Computed values

According to DD-r2SCAN + one-dimensional multiphonon theory with HSE06 coupling, a Mn dopant on a Mg site (Mn_Mg) in magnesium oxide (MgO) (M_tot = 4 μ_B at q = +1, M_tot = 5 μ_B at q = 0) (remark: from an extrapolated curve; other routes probably dominate; such values missed their lab check badly, and real capture can be far faster) has a direct multiphonon-emission cross section for valence-band hole capture at 300 K, q = 0 of 1.8e-23 cm².
According to r2SCAN ΔSCF, a defect pair of a Sb substitutional and an As substitutional (Sb_Ge–As_Ge) in Ge (at the measured lattice, charge 0, atom: As with 5 Ge at 2.43 to 3.14 Å, part of the defect) (remark: such values missed their lab check; one k-point can split like atoms by about 0.3 eV) has an As 3d BE shift referenced to the arsenic-on-germanium defect with charge +1 of -1.24 eV, an initial-state component of the As 3d XPS chemical shift, referenced to arsenic substituting for germanium in the +1 charge state of -1.17 eV and a final-state relaxation contribution to the As 3d BE shift (reference: As on the Ge sublattice at charge +1) of -0.07 eV.